S4SnZr, two-dimensional structure by hybrid DFT (HSE06) → ionization energy 7.24 eV
BeAgGaS3 (P-1) by DFT (LDA) → lowest optical phonon at the zone centre (negative if imaginary) 41.18 cm⁻¹